Ru(0001), with a quarter layer of O in hcp hollows (2×2), surface Ru atom (bonded to 9 Ru, and to F of the adsorbate; 1.2 Å below the adsorbate-free surface's top heavy atom; one of 2 alike) beside intact adsorbed WF6, coverage 0.99 per nm²; PBEsol ΔSCF on r2SCAN+rVV10 geometries (remark: its lab check passed, but had no case like this; partly dissociated, with a bond stretched by over 18%; a bond of the surface opens); core-level Ru 3d5/2 binding energy (from the Fermi level, calibrated to one measured line): 279.92 eV; core-level Ru 3d5/2 binding-energy shift (relative to the substrate's own line): -0.07 eV
clean RuAl(110), surface Ru atom (bonded to H, 6 Al and 4 Ru, and to C of the adsorbate; 0.1 Å above the adsorbate-free surface's top heavy atom; one of 2 alike) beside intact adsorbed MgCp2, coverage 1.00 per nm²; r2SCAN ΔSCF on r2SCAN+rVV10 geometries (remark: its lab check passed, but had no case like this; partly dissociated, with a bond stretched by over 18%; its calibration, in a metal, may not carry over; at best metastable, as a reacted form is lower); core-level Ru 3d5/2 binding energy (from the Fermi level, calibrated to one measured line): 278.69 eV